With DFT (PBEsol), we obtain for Cu2InGaO4 (P2/m) an isotropic shear modulus μ (Hill approximation) of 47.68 GPa, a Young's modulus E in the Hill approximation of 129.2 GPa, a VRH Poisson's ratio of 0.355, a polycrystalline longitudinal elastic wave velocity vl of 5.771 km/s and a polycrystalline shear wave velocity of 2.735 km/s. Calculations on SrMgIrGa (R3m) with DFT (r2SCAN) yield a density of electronic states g(E) within roughly 0.2 eV on either side of the Fermi level of 0.565 states/eV per atom, a direction-averaged Drude plasma frequency of 4.503 eV, a free-carrier plasma energy in the ab plane of 5.366 eV, a Drude plasma energy ħω_p along the c axis of 1.802 eV, a direction-averaged resistivity scaling figure of merit (ρ0λ) of 16.90 10⁻¹⁶ Ω m² and a basal-plane ρλ of 12.43 10⁻¹⁶ Ω m². Calculations on Cd7Se4Te3 (R3m) with DFT (r2SCAN) yield a V/N of 25.1 Å^3/atom. With DFT-LDA, we obtain for Sc2CS (I-42d) a theoretical Eg^dir of 0.902 eV. Calculations on Ga5As4Sb (Imm2) with DFT-LDA yield a V/N of 23.2 Å^3/atom. With rVV10, we obtain for BiSb3STe5 (Pm) (+2.4% [001] uniaxial strain) a strain energy of 1.607 meV atom⁻¹ and a uniaxial stress σ (positive in tension) of 0.627 GPa. With hybrid DFT (HSE06), we obtain for BaPbBO3Br (P3) ((0001) plane strained biaxially by -2.4%) a theoretical band gap of 5.16 eV. With SevenNet-0 (machine-learned potential), we obtain for CdMg3S3Se (R3m) an incompressibility of 52 GPa. Calculations on Sc2IrAg (P4/mmm) with MACE-MPA-0 (machine-learned potential) yield a formation energy of -0.68 eV per atom. With DFT (PBEsol), we obtain for TaNb2Si6 (C222) a formation energy of -0.64 eV per atom. Calculations on AgZnAsO4 (I-4) with MACE-MPA-0 (machine-learned potential) (remark: without LO-TO splitting) yield a highest Γ-point phonon frequency of 782 cm^-1. With DFT (r2SCAN), we obtain for TaCo2Ni (P4/mmm) a lowest ω_opt(Γ) (< 0 if imaginary) of 162.9 cm^-1.